First-principles data

Y4N3S [R-3m] | r²SCAN | rigidity modulus: 101 GPa | elastic modulus (E): 246 GPa
intermetallic BaPtSn$_3$ [#107] | r2SCAN+rVV10 | rigidity modulus: 33 GPa | elastic modulus (E): 87 GPa
magnesium mercury sulfide MgHg$_2$S$_3$ [#44], (010)-oriented surface | r2SCAN+rVV10 | depth of the conduction band minimum below the vacuum level in semilocal DFT: 5.41 eV | depth of the valence band maximum below the vacuum level in semilocal DFT: 6.34 eV
yttrium molybdenum boride YMoB$_4$ [#55] | r²SCAN | E$_f$: -0.67 eV/atom
calcium magnesium oxide Ca$_3$MgO [#221] | r2SCAN+rVV10 | mean atomic volume: 24.2 Å³ per atom
barium hexathiodiphosphate(IV) [#14] | an estimate of Ce³⁺'s light (r2SCAN+U ΔSCF and a learned potential's force constants) | Ce(III) luminescence Stokes shift (est.): 0.17 eV | est. emission FWHM per band (Ce³⁺ doublet, 300 K): 161 meV
4H-SiC [P63mc], Au on Si's site | r2SCAN, against HSE06's band edges | donor level below the CBM: 2.38 eV | acceptor energy level E$_A$ measured from the top of the valence band: 1.76 eV
C$_2$NY$_6$ [#12] | r²SCAN | rigidity modulus: 31 GPa | elastic modulus (E): 82 GPa
As$_4$BeSi$_2$Zn [#82] | the study of doping limits (r2SCAN, against HSE06's band edges) | n-type Fermi-level pinning position below the conduction band edge: 0.394 eV | E$_F$ − E$_V$ at the p-type doping limit: -0.22 eV
intermetallic LiNi$_4$Cu$_7$ [#99] | r²SCAN | rigidity modulus: 64 GPa | elastic modulus (E): 169 GPa
AlCuSSe [#9] | DD-r2SCANH with spin-orbit coupling | calculated energy band gap: 3.01 eV
CdGa$_{16}$Pb$_7$Se$_{16}$Te$_{16}$ [#5] | GGA-PBEsol | mean atomic volume: 28.4 Å³ per atom
intermetallic TaMo$_5$ [#12] | r²SCAN | net magnetization: 0.00 μB/atom
indium tin antimonide InSnSb [#156], point defect He$_{i}$ | r2SCAN+rVV10 | E$_b$ of one added He atom: -1.02 eV | relaxation volume of one He interstitial: 11.2 Å³ | M$_{tot}$(host cell + one He atom) − M$_{tot}$(host cell): 0.00 μ_B
silver magnesium aluminum sulfide AgMg$_2$AlS$_4$ [#121], neutral point defect Vac$_{S}$, S-rich growth conditions | r2SCAN+rVV10 | formation enthalpy: 3.66 eV
MgIn2Se4 [R-3m] | HSE06+D3 | calculated energy band gap: 1.39 eV
scandium titanium nitride Sc$_5$Ti$_3$N$_8$ [#166], (01$\bar{1}$2)-oriented surface | r²SCAN | γ$_{surf}$: 1.42 J m⁻²
Cu2CdO4 [I41/a] | r2SCAN+U | rigidity modulus: 56 GPa | elastic modulus (E): 148 GPa
boron monoselenide [#166] | r²SCAN | volumetric mass density: 4.35 g cm⁻³ | ΔE vs. competing phases: 16 meV/atom | cohesive energy: 4.58 eV/atom
zinc-blende indium(III) antimonide [#216] | r2SCAN+rVV10 | calculated direct gap E$_g$^dir: 0.11 eV | calculated electronic band gap E$_g$ with SOC included: 0.00 eV; vs measured: band gap 0.18 eV (zincblende, 298 K)
ordered Zr$_{0.8}$Ti$_{0.2}$C [#166] | r²SCAN | net magnetization: 0.00 μB/atom
titanium iron arsenide Ti$_3$FeAs$_2$ [#115] | r²SCAN | largest atom-resolved magnetic moment: 2.34 μ_B | saturation magnetisation μ_0M_s: 0.00 T | abs((N_↑ − N_↓)/(N_↑ + N_↓)) at E$_F$: 0.00 % | energy by which FM order is favored over the best competing order: -74 meV per magnetic atom
barium ruthenium antimonide BaRu$_2$Sb$_2$ [#139] | r2SCAN+rVV10 | mean atomic volume: 24.1 Å³ per atom
Cd$_2$MgSSe$_2$ [#36] | r²SCAN | B$_0$: 54 GPa